Q: What does MS1 give for Pb₃Si₄Ge₇ in R3m, No. 160?
A: The calculated band gap is 0.0 eV.

Task: estimate the HSE06 result for Zn2Y6Ga3Si in I4mm (on the lattice of Mg2Y6Ga3Si).
Answer: calculated band gap 0.0 eV

Q: What does HSEsol give for CdBiP in I212121?
A: The calculated band gap is 0.0 eV.

Task: estimate the ωB97X result for zincblende GaAs ((110) biaxial strain, ε = -1%).
Answer: calculated band gap 5.6 eV
When unstrained GaAs (cubic, F-43m) is measured, the band gap is 1.42 eV (direct).

Q: What does MS-PBEl give for Cu₂HgGeS₂Te₂ in Fmm2, No. 42 (at the lattice parameters of Cu₂HgSnS₂Te₂)?
A: The calculated band gap is 0.0 eV.

Q: What does HSE06 give for HfTiSn₂C₄ in P3m1, No. 156 (biaxially strained by -3% in the (112̄0) plane, cell otherwise fixed)?
A: The calculated band gap is 1.8 eV.

Task: estimate the HISS+SOC result for RbHgAlF₆ in P312, No. 149.
Answer: calculated band gap 6.1 eV

Q: What does BLYP give for TaMoRu₃Ir₃ in P6̄m2, No. 187?
A: The calculated band gap is 0.0 eV.